Simulation summary

HSE06 gives C at the O position in monoclinic hafnium oxide (4-fold Hf-coordinated O site, mean distance 2.20 Å, total magnetic moment 1 μB for q = -1 and 0 μB for q = -2) (remark: one charge is never the lowest (negative U); the host also self-traps holes; such barriers missed their lab check, and real ones can be far lower) a Marcus barrier height for hole trapping at the defect with charge -2 of 1.04 eV. PBE0-D3(BJ)/SMD//B3LYP-D4 gives the aqueous reaction in which water, with help from H<sub>3</sub>PO<sub>4</sub>, splits the Si-N bond of SiH(NH<sub>2</sub>)<sub>2</sub>-NHSiH<sub>3</sub> (a molecular model of polysilazane or H-rich nitride) (associative pathway, 3 additional explicit waters, etchant concentration 1 mol/L) (remark: this method missed its lab check) a ΔG of the reactant complex vs. separated reactants (25 °C) of -13.6 kJ mol⁻¹, a first transition-state free energy referenced to the reactants at infinite separation (silicon–oxygen bond formation, 25 °C) of 2.2 kJ mol⁻¹, a free energy of intermediate 1 (adduct) at 25 °C with respect to the separated reactants of -33.0 kJ mol⁻¹, a ΔG(TS2, 2 H transfers) vs. separated reactants at 25 °C of -15.9 kJ mol⁻¹, a Gibbs energy ΔG of the 2nd intermediate (addition complex) relative to the infinitely separated reactants at 25 °C of -72.6 kJ mol⁻¹ and a ΔG‡ for Si-O bond formation via TS3 measured from the separated reactants at 25 °C of -30.4 kJ mol⁻¹. HSE06 predicts that F migration by the vacancy mechanism in MgO [Fm-3m] (path: the lowest for long-range travel, on O's site, paired with a vacancy of O, charge +1) (remark: a rival form or path lies close; not checked against measurements) has a ΔP<sub>min</sub>, lowest principal value of the transition-state elastic dipole tensor less the orientational average of the ground-state one (P > 0 for expansion) of 6.9 eV, an intermediate principal component of the activation elastic dipole, saddle point minus orientation-averaged ground state (positive if it expands the crystal) of 10.0 eV and a maximum eigenvalue of the elastic dipole difference P<sub>saddle</sub> − ⟨P<sub>gs</sub>⟩, with ⟨ ⟩ the average over orientations (positive = expansive) of 15.6 eV. optB88-vdW//r2SCAN+rVV10 predicts that the reaction HfCp(NMe2)3 → C11H22HfN3* + H* (by C-H scission; HfCp(NMe2)3 = (cyclopentadienyl)tris(dimethylamido)hafnium) at a full inhibitor layer of N,N-dimethylaniline (bound by PhNMe2 → C8H10N* + ½ H2; 1.9 per nm²), less one molecule per cell, on clean Ru(0001) (1.57 nm² periodic slab model) (remark: not checked against measurements) has a transition-state level, with the zero of energy at the separated reactants of -1.11 eV, a barrier height measured from the adsorbed state of 0.32 eV, a transition-state energy difference between the inhibited and uninhibited surfaces (inhibited − uninhibited, each at its best site) of 1.06 eV and a final-state energy with products adsorbed, relative to reactants at infinite separation of -1.88 eV. a collision-limit estimate on r2SCAN-D4//PBE0-D3(BJ) predicts that the gas-phase reaction SnCl3(NH2) → SnCl2(NH2) + Cl (remark: not checked against measurements) has a log10 of the upper-bound first-order rate constant (s⁻¹) in the high-pressure limit at 200 °C of -20.6, a log10 of the upper-bound first-order rate constant (s⁻¹) in the high-pressure limit at 300 °C of -14.1 and a log10 of the upper-bound first-order rate constant (s⁻¹) in the high-pressure limit at 400 °C of -9.5. r2SCAN gives an additional zinc atom in the amorphous Si<sub>4</sub>O<sub>5</sub>N<sub>2</sub> matrix (charge state 0, averaged over the lowest-energy site in each cell) (remark: a learned potential made the glass) an electrons lost by Zn according to Bader charge analysis of 0.43 e and a net spin moment of 0 Bohr magnetons. HSE06 on r2SCAN geometries predicts that an O atom (bonded to 3 In and 1 Zn at 1.97 to 2.16 Å) in amorphous oxide with a metal composition of In:Ga:Zn = 4:1:1 (defect-free, melt-quenched sample 3) (remark: such values missed their lab check; a learned potential made the glass) has a C_Q(¹⁷O) of 2.08 MHz. transition-state theory on optB88-vdW//r2SCAN+rVV10 predicts that bis(ethylcyclopentadienyl)ruthenium adsorbed on a full inhibitor layer of (dimethylamino)dimethyl(octyl)silane (bound by SiMe2(nOct)(NMe2) + H* → SiC10H23* + C2H7N; 0.7 per nm²) on methylated amorphous SiO2 (a model of SiOCH), with 2.8 Si-CH3 and 1.4 OH per nm² (1.45 nm² cell, gas at 10 Pa) (remark: not checked against measurements; one patch of a glass that a learned potential made; the slab may have a lower form; with estimated vibrations) has a log10 of the equilibrium fractional coverage by the intact molecule at 250 °C, ignoring reactions of -6.3.